First-principles data

PET-OMAD-S (machine-learned potential) predicts that Sn3BiSbSe6 (P312, No. 149) has a shear modulus (Hill average) of 18.26 GPa, a Young's modulus (Hill average) of 47.76 GPa, a highest zone-centre vibration of the computed cell of 168.2 cm⁻¹, a Poisson's ratio (Hill average) of 0.308, a longitudinal speed of sound in a polycrystal of 3.250 km/s and a transverse speed of sound in a polycrystal of 1.712 km/s.
PET-OMat-S (machine-learned potential) gives intermetallic Zn2RuGa3 (R-3m, No. 166) a shear modulus (Hill average) of 26.20 GPa, a Young's modulus (Hill average) of 71.79 GPa, an elastic constant C11 of 103.2 GPa, an elastic constant C12 of 63.34 GPa, an elastic constant C13 of 92.87 GPa and an elastic constant C33 of 212.0 GPa.
PET-OMat-S (machine-learned potential) predicts that TaTi2Fe3Co3Si3 (Imm2) has a shear modulus (Hill average) of 96.94 GPa, a Young's modulus (Hill average) of 253.1 GPa, a highest zone-centre vibration of the computed cell of 356.0 cm⁻¹, an energy of mixing from TiFeCoSi and TaFeCoSi in the F-43m structure of -2.748 meV/atom, a Poisson's ratio (Hill average) of 0.305 and a longitudinal speed of sound in a polycrystal of 6.531 km/s.
PBEsol gives intermetallic HfAuAl (F-43m, No. 216) a shear modulus (Hill average) of 63.84 GPa, a Young's modulus (Hill average) of 165.6 GPa, an elastic constant C11 of 202.8 GPa, an elastic constant C12 of 102.9 GPa and an elastic constant C44 of 75.22 GPa.
SG4 gives Ba2CN2Cl2 (C2/m, No. 12) a shear modulus (Hill average) of 12.69 GPa, a Young's modulus (Hill average) of 34.26 GPa, a highest zone-centre vibration of the computed cell of 2025 cm⁻¹, a Poisson's ratio (Hill average) of 0.350, a longitudinal speed of sound in a polycrystal of 3.814 km/s and a transverse speed of sound in a polycrystal of 1.830 km/s.
PET-OMat-S (machine-learned potential) predicts that Ti4CN3 (P-3m1) has a shear modulus (Hill average) of 125.9 GPa, a Young's modulus (Hill average) of 324.4 GPa, an elastic constant C11 of 470.8 GPa, an elastic constant C12 of 162.9 GPa, an elastic constant C13 of 117.4 GPa and an elastic constant C33 of 561.5 GPa.
PET-OMAD-S (machine-learned potential) gives In5Ga2Sb3As4 (R3m, No. 160) a shear modulus (Hill average) of 23.17 GPa, a Young's modulus (Hill average) of 60.06 GPa, an elastic constant C11 of 82.70 GPa, an elastic constant C12 of 32.46 GPa, an elastic constant C13 of 29.39 GPa and an elastic constant C33 of 94.95 GPa.
PET-OMAD-S (machine-learned potential) gives In4PSb3 (R3m, No. 160) a shear modulus (Hill average) of 20.60 GPa, a Young's modulus (Hill average) of 53.65 GPa, an elastic constant C11 of 75.49 GPa, an elastic constant C12 of 29.49 GPa, an elastic constant C13 of 28.32 GPa and an elastic constant C33 of 83.99 GPa.